ZnPb3S4 [R-3m] by PBEsol -> ΔEf -0.5 eV atom⁻¹
MnRuRhGe [F-43m], -1% biaxial strain in the (001) plane by MACE-MPA-0 (machine-learned potential) -> ΔE vs. the undeformed cell 2.107 meV atom⁻¹, avg. in-plane stress (+ = tension) -2.364 GPa
triclinic P₄SeO₇ [P1̄], external pressure of 8 GPa by rev-vdW-DF2 -> electron band mass 0.73 m_e
monoclinic PdCu₃Au [Cm], external pressure of 12 GPa by PET-OMat-S (machine-learned potential) -> V/N 13 Å³/atom
tetragonal Ti₂TaNbCo₁₂ [P4/mmm], under uniaxial strain of +1.6% in the [100] direction, other dimensions fixed by SevenNet-0 (machine-learned potential) -> ΔE vs. the undeformed cell 2.130 meV atom⁻¹, applied uniaxial stress (σ > 0 for tension) 3.513 GPa
SiGe7 [P-4m2], -1.5% uniaxial strain along [001] by Tersoff (force field) -> V/N 22 Å³/atom
hexagonal WO₃ [P6/mmm] by HSE06 -> electron band mass 0.28 m_e [experimental value: WO3 (P21/c): electron mass = 0.9 m_e (298 K, approximate value)]
trigonal B₃Sb₂As [P3m1] by HSE06 -> calculated lowest direct band-gap energy E_dir 1.772 eV, direction-averaged hole mass mh (harmonic mean) 0.216 m_e
Ni12AlSb3 [P4/mmm], on the lattice of Ni12AlAs3 by HSEsol -> density of states N(E) averaged over approximately EF ± 0.4 eV 0.328 states/eV per atom
HfTa3V4 [P4/mmm] by TPSS (remark: doubtful: it includes the strain energy of another functional's geometry) -> ΔEf 0.1 eV atom⁻¹
monoclinic Ga₂Al₂NP₃ [Cm] by r²SCAN -> electron band mass 0.33 m_e
tetragonal YGa₂AlN₄ [I4̄] by HSE06 -> V/N 13 Å³/atom
trigonal Ca₃Al₃Ge₂NbO₁₄ [P321] by MACE-MPA-0 (machine-learned potential) -> elastic stiffness constant C44 39.11 GPa, Voigt-Reuss-Hill Poisson ratio ν_VRH 0.327, polycrystalline longitudinal sound velocity 6.310 km/s, transverse elastic wave velocity in the polycrystal 3.203 km/s, Debye characteristic temperature from elastic data 457.6 K
monoclinic BaMgAg₂Au₃ [C2] by r²SCAN+SOC -> density of states N(E) averaged over approximately EF ± 0.2 eV 0.323 states/eV per atom
Pb4SnSe3Te2 [I4mm], +2% biaxial strain in the (001) plane, other dimensions held by PET-OMAD-S (machine-learned potential) -> ΔE vs. the undeformed cell 8.633 meV atom⁻¹, avg. in-plane stress (+ = tension) 2.174 GPa
rhombohedral TaS₂ [R3̄m], external pressure of 1.5 GPa by rev-vdW-DF2 -> density of states N(E) averaged over approximately EF ± 0.2 eV 0.488 states/eV per atom
Mn2HfTeO8 [Cmmm] by MS-PBEl -> magnetic moment per atom 0.5 Bohr magnetons per atom
C4H6O2Te2 [P-1] by LDA -> calculated energy gap 1.0 eV
monoclinic GaAl₄BP₆ [Cm], +3% [010] uniaxial strain by evGW0@r²SCAN -> calculated energy gap 1.9 eV
tetragonal K₂SCl₄Br₂ [I4/mmm] by PBEsol -> total (electronic + ionic) dielectric constant 12
trigonal Na₂Ta₂Se₃S [P3m1], +2% biaxial (0001) strain at constant perpendicular cell length by HSE06 -> electron band mass 0.50 m_e
Cs3PSeS2 [Cm], Cm order with 33% unlike pairs by vdW-DF3-opt1 -> electron band mass 0.68 m_e
orthorhombic KInS [Cmcm] by r²SCAN -> ΔEf -1.0 eV atom⁻¹
Sr4Sn3O10 [I4/mmm] by r²SCAN -> V/N 14 Å³/atom
monoclinic MoMnBr₅ [C2/c] by rMS-RPBEl (remark: doubtful: it includes the strain energy of another functional's geometry) -> ΔEf -0.6 eV atom⁻¹
monoclinic Sc₃GaAl₂N₆ [Cm], -0.8% [001] uniaxial strain by r²SCAN -> unit-cell parameter a 11.40 Å, cell parameter along the b axis 3.369 Å, c-axis lattice parameter 7.636 Å, density ρ 3.906 g/cm³, avg. NN distance rNN 1.960 Å, shortest Sc nearest-neighbour distance 2.029 Å
rhombohedral CsOsF₆ [R3̄m] by r²SCAN (remark: doubtful: two programs disagree under PBEsol) -> ΔEf -2.4 eV atom⁻¹
monoclinic NaTaI₆ [C2/m] by HSE06+D3 -> calculated energy gap 1.8 eV
ZnPbTi4N2 [P-6m2] by LDA -> V/N 13 Å³/atom
TiTa2NiSi4 [Pmm2] by PET-OMat-S (machine-learned potential) -> ΔEf -0.3 eV atom⁻¹
monoclinic Zr₄Cd [C2/m] by r²SCAN -> V/N 23 Å³/atom
tetragonal Mn₃FePdNi₃ [P4mm] by PBEsol+DMFT -> largest persistent d-electron local moment in the paramagnet 3.667 μ_B, highest instantaneous on-site magnetic moment of the d electrons 3.795 μ_B